First-principles data

[rev-vdW-DF2] BeCN2 (I-4m2): magnetic moment = 0.0 μB per atom
[HSE] Cs2CuTiCl6 (I4/mmm): magnetic moment = 0.1 μB per atom
[r2SCAN+rVV10] Sr3SiO (Pnma): magnetic moment = 0.0 μB per atom
[r²SCAN] Yb2ThS4 (I-42d): magnetic moment = 0.0 μB per atom
[r²SCAN] Bi2Pt3Se6 (P3m1): magnetic moment = 0.0 μB per atom
[r2SCAN+rVV10] InSnO3F (Amm2): magnetic moment = 0.0 μB per atom
[r²SCAN] ThMgNi4 (F-43m): magnetic moment = 0.0 μB per atom
[optB86b-vdW] InNbS2 (P-6m2): magnetic moment = 0.0 μB per atom
[r2SCAN+rVV10] Zn4SbTe2Br (I-4): magnetic moment = 0.0 μB per atom
[r²SCAN] LiMgSn4 (Pmmm): magnetic moment = 0.0 μB per atom
[r2SCAN+U+rVV10] TlCrO2 (R-3m): magnetic moment = 0.7 μB per atom
[r²SCAN] Sr3Au2O6 (Amm2): magnetic moment = 0.0 μB per atom